DFT results

C3H12AlN (space group R3m), at 1 GPa | HISS (remark: doubtful) | electron effective mass 1.57 mₑ